Computed values

Q: What does LDA give for Fe incorporated on the Co sublattice (Fe$_\text{Co}$) in TiCo$_2$P$_2$ (P$\bar{3}$m1) (16.7% Fe)?
A: The density of states within about 0.4 eV of the Fermi level is 0.783 states/eV per atom.

Task: estimate the r2SCAN result for V$_4$FeGe$_3$ (C2/c).
Answer: density of states within about 0.4 eV of the Fermi level 0.704 states/eV per atom, spin polarisation near the Fermi level -3.23 % and largest spin moment on one atom 2.738 μB

Q: What does BLYP give for the neutral O vacancy (V$_\text{O}$) in BaIr$_2$O$_6$ (P$\bar{3}$1m) (27-atom cell)?
A: The density of states within about 0.4 eV of the Fermi level is 0.587 states/eV per atom.

Q: What does LDA give for neutral antisite Ga on the Y sublattice (Ga$_\text{Y}$) in YGa$_3$ (Pm$\bar{3}$m) (32-atom cell) (remark: doubtful)?
A: The density of states within about 0.4 eV of the Fermi level is 0.385 states/eV per atom.